Simulation summary

1. RbBaP (space group F-43m): r2SCAN meta-GGA m_e* 0.27 m_e
2. La2NiGaC (space group P4/mmm): r2SCAN meta-GGA E_f -0.4 eV atom⁻¹
3. Ba2NiLi (space group R3m): GGA-PBEsol bulk modulus 13 GPa
4. TiGaSi (space group Cmcm): PET-OMAD-S (machine-learned potential) lowest optical-branch frequency at the BZ center (negative for an imaginary mode) 108.2 cm-1
5. CaAg3Ga2 (space group Cmmm), -1% biaxial strain in the (001) plane: rev-vdW-DF2 DOS near E_F (about ±0.2 eV) 0.341 states/eV per atom, energy difference ΔE with respect to the unstrained lattice 0.636 meV/atom, average in-plane stress (tensile positive) -1.403 GPa
6. ZrRh2Ni (space group P4/mmm): GAM E_f -0.5 eV atom⁻¹
7. ZnGePAs (space group Cc): GGA-PBEsol polycrystalline transverse sound velocity 3.069 km/s, elastic Debye temperature θ_D 367.8 K
8. alpha-AuO2F6: rVV10 (remark: without LO-TO splitting) highest Γ-point phonon frequency 1653 cm-1